Crystal, Symmetry, System, Method, Remark, Result
argutite (GeO₂), -, "yttrium incorporated on the germanium sublattice, q = -1, defect density 1×10²⁰ cm⁻³, without phonon-carrier scattering, orientational average", HSE06 (partly with r2SCAN force constants) + T-matrix and Boltzmann transport, the same calculation in r2SCAN missed its lab check on dopants that give free carriers; the defect's scattering is probably a little low, lattice thermal conductivity at 300 K with a boundary scattering length of 20 nm 12.7 W/m·K; lattice thermal conductivity at 300 K with a boundary scattering length of 100 nm 21.3 W/m·K; lattice thermal conductivity at 300 K with a boundary scattering length of 1000 nm 31.3 W/m·K
bixbyite In₂O₃, Ia-3, "phosphorus incorporated on the indium sublattice, In position of site symmetry C2, defect charge +2, electron-phonon scattering not included", HSE06 (partly with r2SCAN force constants) + T-matrix and Boltzmann transport, "the same calculation in r2SCAN missed its lab check on dopants that give free carriers; the defect's scattering is probably a little low; rough, as it's largely extrapolated to long waves", 300 K lattice thermal conductivity at a defect density of 1E21 cm-3 3.78 W/m·K
wurtzite AlN, P63mc, "Fe on Al's site, charge -1, 4 unpaired electrons, no free-carrier scattering, 1e20 defects/cm³, averaged over directions", HSE06 (partly with r2SCAN force constants) + T-matrix and Boltzmann transport, the same calculation in r2SCAN missed its lab check on dopants that give free carriers; leaves out scattering by the defect's spin or reorientation, lattice thermal conductivity κL at 300 K in the mass-only approximation for defect scattering 227 W/m·K
wurtzite BeO, -, "nitrogen incorporated on the oxygen sublattice, 1E20 defects/cc, defect charge -1, free-carrier scattering off", HSE06 (partly with r2SCAN force constants) + T-matrix and Boltzmann transport, the same calculation in r2SCAN missed its lab check on dopants that give free carriers; the defect's scattering is probably a little low; the change in the bonds probably reaches beyond the atoms calculated, lattice thermal conductivity perpendicular to the c axis at 300 K 327 W/m·K; lattice thermal conductivity along the c axis at 300 K 322 W/m·K
Si, -, "tungsten interstitial defect, neutral point defects, number density 1·10²⁰ cm⁻³", HSE06 (partly with r2SCAN force constants) + T-matrix and Boltzmann transport, "the same calculation in r2SCAN missed its lab check; from a small supercell, whose images affect the defect strongly", lattice thermal conductivity κL at 300 K with the defect modeled as a massless force-constant perturbation 105 W/m·K
MgO, -, "arsenic incorporated on the oxygen sublattice, charge-neutral paramagnetic centers with 1 unpaired electron, N_def = 1×10^20 cm^-3", r2SCAN + T-matrix and Boltzmann transport, this method missed its lab check; leaves out scattering by the defect's spin or reorientation, lattice thermal conductivity κL at 300 K in the mass-only approximation for defect scattering 44.8 W/m·K; lattice thermal conductivity at 300 K with defect scattering from force-constant changes only 32.5 W/m·K
4H-SiC, -, "indium incorporated on the carbon sublattice, 4H phase, 1×10²⁰ cm⁻³ defects on C h sites, charge state -1, without free-carrier scattering, orientationally averaged", HSE06 (partly with r2SCAN force constants) + T-matrix and Boltzmann transport, "the same calculation in r2SCAN missed its lab check on dopants that give free carriers; from a small supercell, whose images affect the defect strongly", lattice thermal conductivity κL at 300 K in the mass-only approximation for defect scattering 167 W/m·K
ZnInGaO₄, R3m, "cobalt incorporated on the gallium sublattice, ordered structure, neutral defect, 2 unpaired electrons, defect concentration 1 × 10²⁰ cm⁻³, directionally averaged", HSE06 (partly with r2SCAN force constants) + T-matrix and Boltzmann transport, "the same calculation in r2SCAN missed its lab check; leaves out scattering by the defect's spin or reorientation; the real, disordered material conducts heat much less well", lattice thermal conductivity κL at 300 K in the mass-only approximation for defect scattering 25.3 W/m·K; lattice thermal conductivity at 300 K with defect scattering from force-constant changes only 25.0 W/m·K